Computed values

Q: What does optB88-vdW//rev-vdW-DF2 give for NO on the Hf/N-terminated (100) surface of HfN (remark: the same calculation in rev-vdW-DF2 missed its lab check on binding energies)?
A: The harmonic-oscillator adsorption free energy at 10 Pa, 200 °C is -1.88 eV, the harmonic-oscillator adsorption free energy at 10 Pa, 300 °C is -1.63 eV and the harmonic-oscillator adsorption free energy at 10 Pa, 400 °C is -1.37 eV.

Task: estimate the r2SCAN+rVV10//rev-vdW-DF2 result for H$_2$ on Rh(100) (remark: the same calculation in rev-vdW-DF2 missed its lab check on binding energies; some starts fell apart, so it may be short-lived).
Answer: harmonic-oscillator adsorption free energy at 10 Pa, 200 °C 0.58 eV, harmonic-oscillator adsorption free energy at 10 Pa, 300 °C 0.71 eV and harmonic-oscillator adsorption free energy at 10 Pa, 400 °C 0.84 eV

Task: estimate the r2SCAN+rVV10//rev-vdW-DF2 result for cyclo[CH(SiH3)CHCHCHCH] adsorbed on Mo/Si-terminated tetragonal MoSi2(110) (remark: the same calculation in rev-vdW-DF2 missed its lab check on binding energies; some starts fell apart, so it may be short-lived).
Answer: harmonic-oscillator adsorption free energy at 10 Pa, 200 °C -1.13 eV, harmonic-oscillator adsorption free energy at 10 Pa, 300 °C -0.81 eV and harmonic-oscillator adsorption free energy at 10 Pa, 400 °C -0.50 eV

Q: What does optB88-vdW//rev-vdW-DF2 give for Al(N(CH3)2)2(Me-amd) adsorbed on Al/Ni-terminated NiAl(110) (Me-amd: N,N'-dimethylacetamidinate) (remark: the same calculation in rev-vdW-DF2 missed its lab check on binding energies)?
A: The harmonic-oscillator adsorption free energy at 10 Pa, 300 °C is -0.11 eV and the harmonic-oscillator adsorption free energy at 10 Pa, 400 °C is 0.28 eV.